First-principles data

compound	space group	case	method	remark	result
zirconium zinc antimonide (Zr5ZnSb3)	P6_3/mcm	Cd at the Zn position (CdZn), on 1 of 4 sublattice sites	HSE06	-	density of states within about 0.4 eV of the Fermi level 0.383 states/eV per atom
Y3CuAl3Ge2	P31m	neutral Al vacancy, 27-atom cell	r2SCAN	-	density of states within about 0.4 eV of the Fermi level 0.413 states/eV per atom
Pd-Bi compound Pd5Bi2	P-1	neutral missing Pd atom (VPd) (site 2 of 4), 28-atom simulation cell	r2SCAN	-	density of states within about 0.4 eV of the Fermi level 0.465 states/eV per atom
Ti2VSi6	C222	-	r2SCAN	-	density of states within about 0.4 eV of the Fermi level 0.346 states/eV per atom
Nb3AlC2N2	P3m1	-	PBEsol	-	density of states within about 0.4 eV of the Fermi level 0.492 states/eV per atom
Mn-Fe-Pt-Ni compound Mn2FePtNi8	Cm	-	WC	-	density of states within about 0.4 eV of the Fermi level 0.866 states/eV per atom; spin polarisation near the Fermi level -15.29 %; largest spin moment on one atom 3.408 μB
Sn6GeSi3	P1	neutral missing Si atom (VSi) (next to 1 Ge and 3 Si), 30-atom simulation cell	HSE06	doubtful: a label or description may not fit the structure that was computed	density of states within about 0.4 eV of the Fermi level 0.207 states/eV per atom
Zr-Ga-Bi compound Zr10Ga3Bi3	P-62m	-	PBEsol	-	density of states within about 0.4 eV of the Fermi level 0.650 states/eV per atom; shear modulus (Hill average) 53.81 GPa; Young's modulus (Hill average) 139.4 GPa; elastic constant C11 199.5 GPa; elastic constant C12 107.7 GPa; elastic constant C13 51.68 GPa
zirconium platinum silicide (ZrPtSi2)	P2_1/m	neutral Si interstitial (Si_i), 32-atom simulation cell	r2SCAN+D3(BJ)-ATM+SOC	-	density of states within about 0.4 eV of the Fermi level 0.298 states/eV per atom
Ca2Mg6Y	P6/mmm	neutral Ca-on-Mg antisite, 27-atom cell	r2SCAN	-	density of states within about 0.4 eV of the Fermi level 0.793 states/eV per atom
Mg-Sc-Pt compound MgSc3Pt2	Pmc2_1	-	MS-PBEl	-	density of states within about 0.4 eV of the Fermi level 0.812 states/eV per atom
In4Ga3Te6Se	P-1	-	HSE06	-	density of states within about 0.4 eV of the Fermi level 0.393 states/eV per atom
Ta-Cr-Mn compound Ta2CrMn3	R-3m	Mo at the Ta position (MoTa), on 1 of 8 sublattice sites	r2SCAN	doubtful	density of states within about 0.4 eV of the Fermi level 0.752 states/eV per atom; spin polarisation near the Fermi level 20.59 %; net spin moment of the cell 19.03 μB; largest spin moment on one atom 2.382 μB
Pt2CuAl2	P4/mbm	Ir substituting for Pt, 1 in 12	PBEsol	-	density of states within about 0.4 eV of the Fermi level 0.241 states/eV per atom
Nb-Mo-In compound Nb14MoIn	P4/mmm	Ta at the Nb position (TaNb) (site 2 of 5), on 1 of 28 sublattice sites	PBEsol	-	density of states within about 0.4 eV of the Fermi level 1.058 states/eV per atom
WPtNi2	I-4m2	neutral Ni-on-Pt antisite, 36-atom cell	PBEsol	-	density of states within about 0.4 eV of the Fermi level 0.669 states/eV per atom
TaRe3S4Te4	R3m	In at the Ta position (InTa), on 1 of 4 sublattice sites	r2SCAN+SOC	-	density of states within about 0.4 eV of the Fermi level 0.374 states/eV per atom
niobium manganese phosphide (NbMn4P2)	P4_2/mnm	-	r2SCAN+rVV10	-	density of states within about 0.4 eV of the Fermi level 0.911 states/eV per atom
TaPd	P4/mmm	-	HSE06	-	density of states within about 0.4 eV of the Fermi level 0.584 states/eV per atom
Al2AsSb	Amm2	-	N12-SX	-	density of states within about 0.4 eV of the Fermi level 0.280 states/eV per atom
Mg-Ti-Cu compound MgTiCu4	P4/mmm	neutral missing Ti atom (VTi), 24-atom simulation cell	BLYP	-	density of states within about 0.4 eV of the Fermi level 0.535 states/eV per atom; spin polarisation near the Fermi level 8.00 %; largest spin moment on one atom 0.510 μB
Ga5AlN5As	Cm	neutral missing Ga atom (VGa) (site 1 of 5), 36-atom simulation cell	PBEsol	-	density of states within about 0.4 eV of the Fermi level 0.176 states/eV per atom
Mg-Ta-Pt compound Mg2TaPt3	P4/mmm	Zn at the Mg position (ZnMg), on 1 of 8 sublattice sites	HSE06	-	density of states within about 0.4 eV of the Fermi level 0.333 states/eV per atom
Ni2AuCuSn4	P-3m1	Bi substituting for Sn (next to 3 Cu and 3 Ni), 1 in 16	HSE06	-	density of states within about 0.4 eV of the Fermi level 0.320 states/eV per atom